Formula & Space group & Method & Result \\
\hline
rhombohedral Mg$_{2}$Pd$_{2}$In & R-3m & r²SCAN & nearest-neighbour Mg–Pd distance 2.71 Å; nearest-neighbour Pd–In distance 2.81 Å \\
tetragonal ZrNbBi & I4/mmm & r²SCAN & ε″ (interband, 0.5 eV) 41; ε″ (interband, 0.75 eV) 30; ε″ (interband, 1 eV) 31; ε″ (interband, 1.25 eV) 30; ε″ (interband, 1.5 eV) 23; ε″ (interband, 2 eV) 20 \\
orthorhombic RhSbSe & Pmn2$_{1}$ & r²SCAN & nearest-neighbour Rh–Se distance 2.53 Å; nearest-neighbour Rh–Sb distance 2.58 Å \\
ZrTi2Pd4Sb4 & I-42m & r²SCAN & avg. Bader vol. (Zr) 14.7 Å³; avg. Bader vol. (Ti) 11.5 Å³; avg. Bader vol. (Pd) 22.4 Å³; avg. Bader vol. (Sb) 28.0 Å³ \\
tetragonal Ba$_{5}$Pt$_{2}$In & I4/mcm & r²SCAN & elastic shear modulus 10.3 GPa; Young's modulus E 27.4 GPa; ν 0.33; crystallographic density D$_{x}$ 6.58 g/cc; bulk modulus under hydrostatic loading 26.6 GPa; elastic anisotropy (universal index) 0.51 \\
monoclinic Li$_{3}$Tb$_{2}$YSe$_{6}$ & C2/m & r²SCAN shifted to the HSE06 gap & n(589 nm, E ⊥ ab) 2.54; index of refraction for b-polarized light (589 nm) 2.68; refractive index along the a axis at 589 nm 2.68 \\
tetragonal Pb$_{5}$SeS$_{4}$ & I4/mmm & r²SCAN+rVV10 & V/N 26.8 Å³ per atom \\
monoclinic SrCo(PO$_{4}$)$_{2}$ & C2/m & r²SCAN+U shifted to the HSE06 gap & computed absorption onset energy minus bandgap 0.28 eV; E$_{onset}$ (direct absorption, α = 10/μm) 2.44 eV; optical absorption coefficient for vertical transitions at a wavelength of 589 nm 0.00 per μm; ideal solar cell efficiency for a 0.5 μm thick absorber with direct absorption only 13.9 % \\
monoclinic Tl$_{2}$Mn$_{3}$Te$_{6}$ & C2/m & r²SCAN+rVV10 & avg. Bader vol. (Tl) 29.9 Å³; avg. Bader vol. (Mn) 12.9 Å³; avg. Bader vol. (Te) 37.1 Å³ \\
filled skutterudite Co$_{4}$SnSb$_{12}$ & - & r²SCAN & asymmetry parameter of the electric field gradient at Sb 0.69; modulus of the antimony nuclear quadrupole coupling e²Qq/h 235 MHz; maximum antimony nuclear quadrupole resonance (NQR) frequency 65.5 MHz \\
tetragonal LaAu$_{2}$InSn & P4/nmm & r²SCAN & mean ε2 over 800–2500 nm (interband only, no Drude term) 26 \\
monoclinic La$_{3}$Rh$_{2}$Cu$_{4}$ & C2/m & r²SCAN & ρλ figure of merit along the worst transport axis 34.3 ×10⁻¹⁶ Ω m² \\